{"formula": "Mo5As4", "sg": "I4/m", "case": "r2SCAN structure", "xc": "LAK + Boltzmann transport with a constant mean free path", "remark": "the same calculation in r2SCAN missed its lab check; a component's sign depends on the scattering that is assumed; so anisotropic that a polycrystal's value can lie far from the mean", "normal Hall coefficient at 295 K (low field along a, negative for n-type conduction) [×10⁻¹⁰ m³/C]": -3.03, "ordinary part of the weak-field Hall coefficient at 295 K for H//c (RH < 0 if electron-like) [×10⁻¹⁰ m³/C]": 5.39, "ordinary ⟨RH⟩ (295 K, B → 0, orientation average) [×10⁻¹⁰ m³/C]": -0.219}
{"formula": "formation of rearranged NF2CF2⁻ and neutral F by DEA to CF3NF2 in the gas phase", "case": "parent molecule: pentafluoromethylamine", "xc": "PBE0-D3(BJ)//ωB97X-D3(BJ)", "remark": "not checked against measurements", "thermodynamic threshold energy at 0 K [eV]": 0.13}
{"formula": "an adatom of H on free-standing monolayer SnSe (puckered)", "xc": "dielectric-dependent range-separated hybrid r2SCAN", "maximum stable charge state [e]": 1, "most negative thermodynamically stable charge [e]": -1}
{"formula": "aqueous-phase oxidation of the germanium–hydrogen bond of GeH(GeH3)(OH)-H, a cluster representing germanium, by peroxyacetic acid", "case": "+3 explicit H2O, 1 M etchant, 1-step oxidation", "xc": "ωB97M-V/C-PCM//B3LYP-D4", "remark": "this method missed its lab check", "Gibbs energy change ΔG for forming the prereaction complex from the separated reactants at 25 °C [kJ/mol]": 24.3, "relative Gibbs energy of the post-reaction complex (25 °C, separated reactants as zero) [kJ/mol]": -355.2}
{"formula": "gas-phase dissociative ionization e⁻ + WCl5(PMe3) → WCl5 + PMe3⁺ + 2 e⁻", "xc": "ωB97M-V//ωB97X-D3(BJ)", "remark": "not checked against measurements", "thermodynamic threshold energy at 0 K [eV]": 9.32}
{"formula": "baddeleyite (ZrO2)", "case": "S replacing O (SO), O site with 3 Zr ligands, mean bond length 2.09 Å, net spin moment 0 μB when the charge is +6 and 1 μB when it is +5, metastable geometry at charge +6", "xc": "r2SCAN", "remark": "it has rearranged away from the named sites; one charge is never the lowest (negative U); an unsure charge correction; this method missed its lab check", "(+5/+6) thermodynamic transition level above the valence band edge [eV]": 1.14, "(+5/+6) thermodynamic transition level below the conduction band edge [eV]": 3.01}
{"formula": "gaseous Sn(OEt)⁻", "case": "anion of: ethoxotin", "xc": "ωB97M-V//ωB97X-D3(BJ)", "spin multiplicity of the lowest electronic state": 3}
{"formula": "Al substituting for Cu at the coincidence interface of Al-terminated θ-CuAl2(001) with TiN(001)", "case": "antisite areal density 1/0.72 nm⁻², 1:4 coincidence-site supercell, twisted by 0°, with 0.3% and 0.3% strain on TiN", "xc": "r2SCAN", "remark": "not checked against measurements; an idealized interface, with no sites tried inside the TiN", "E_seg^FS, antisite from bulk CuAl2 to the CuAl2 fracture surface (negative = binding) [eV]": 0.03}
{"formula": "superlattice of alternating rutile TiO2 and ZrO2 layers in the (100) orientation", "case": "1 and 3 cation planes in turn, stress-free, space group P2, the ideal rutile cell's axes, single domain at 0 K and fixed strain", "xc": "LDA", "remark": "the same calculation in r2SCAN+rVV10 missed its lab check; the cell is polar, so this may be a frozen ferroelectric's response; undoped rutile TiO2 comes out much too soft", "minimum eigenvalue of the total (electronic + ionic) dielectric tensor": 29.9, "intermediate principal static dielectric constant": 35.3, "largest principal component of the total (electronic + ionic) static dielectric tensor": 39.4}
{"formula": "hydroxyl-covered monoclinic HfO2(001) with a bridging OH density of 7.6 × 10¹⁴ cm⁻²", "case": "Cl atom (in ClMoO2; bonded to Mo; accepting an H bond from O) of the adsorbed product of the step O-H* + MoO2Cl2 → O-MoO2Cl* + HCl, surface coverage 0.95 nm⁻²", "xc": "r2SCAN+rVV10", "remark": "the product may have lower forms", "length of the Cl–Mo bond [angstrom]": 2.37, "r(H···A) as hydrogen-bond acceptor from O–H [angstrom]": 2.48, "height h above the top non-H atom of the adsorbate-free slab [angstrom]": 1.8}
{"formula": "CH2CHCHCH2(a) → CH2CHCHCH(a) + H(a) on the Mo(110) facet", "xc": "rev-vdW-DF2", "breaking C-H bond distance at the TS [angstrom]": 1.59, "imaginary frequency of the transition state (magnitude, rigid slab) [cm-1]": 1016, "q_Bader(ads) at the TS [e]": -1.24, "zero-point energy contribution to the forward activation barrier [eV]": -0.09}
{"formula": "H2O(ads) → OH(ads) + H(ads) on CoSi2(110) with mixed Co/Si termination", "xc": "harmonic transition-state theory on rev-vdW-DF2", "remark": "this method missed its lab check on barriers", "log10 of the forward rate constant in s⁻¹ at 200 °C": 7.4, "log10 of the forward rate constant in s⁻¹ at 300 °C": 8.1, "log10 of the forward rate constant in s⁻¹ at 400 °C": 8.7, "log₁₀(k_−1/s⁻¹), reverse step, per site with θ = 1 for each reacting adsorbate, T = 300 °C": 1.8, "log₁₀ of the surface reaction probability per collision from the gas phase at 300 °C": -2.7}